Simulation summary

compound	symmetry	system	functional	remark	result
gadolinium bismuthide	Fm-3m	(111)-plane biaxial strain: -0.8%	LDA	-	magnetic moment 3.52 μB per atom
beryllium sulfate	I-4	-1% uniaxial strain parallel to [110]	PBE	-	computed energy gap 7.12 eV
MnNa₂F₄	I4/mmm	-	PBE	-	highest spin moment of any atom 4.374 μ_B
MoReS4	P-6m2	-	PBEsol	-	computed energy gap 0.00 eV
LuCu2Li	Fm-3m	on the lattice of LuCu2In	PBEsol	without LO-TO splitting	highest-frequency Γ mode without LO–TO splitting 324 cm⁻¹
YAuK₂Cl₆	Fm-3m	constrained to the K₂AuSbCl₆ lattice	PBE	doubtful	electron band mass 0.41 m₀
Ru2SnSeS2	Pc	-1% biaxial strain in the (010) plane	PBE	-	strain energy per atom 2.915 meV atom⁻¹; ⟨σ_∥⟩ (tension positive) -2.477 GPa
TaSi5C6	P3m1	+3% biaxial strain in the (0001) plane	PBE	-	volume per atom 11.8 A^3/atom